First-principles data

When RaPb2Cl6 (No. 150) is calculated with DFT-HSE06, the theoretical band gap is 4.12 eV.
When CsOH (cesium hydroxide) (No. 36) is calculated with DFT-HSE06, the theoretical band gap is 5.43 eV.
When alpha-cristobalite silica is calculated with DFT-r2SCAN, the theoretical band gap is 6.34 eV. When SiO2 (phase not stated) is measured, the band gap is 9.0 eV (300 K).
When RaSn5 (No. 191) is calculated with DFT-r2SCAN, the theoretical band gap is 0.00 eV.
We ran DFT-HSE06 on KLi2Br3 (No. 36) and found that its theoretical band gap is 5.59 eV.
When Pb2Al2O5 (No. 15) is calculated with DFT-HSE06, the theoretical band gap is 4.07 eV.
We ran DFT-HSE06 on Rb2Bi2Cl5F3 (No. 38) and found that its theoretical band gap is 4.78 eV.
When Li2PdH3 (No. 166) is calculated with DFT-r2SCAN, the theoretical band gap is 0.00 eV.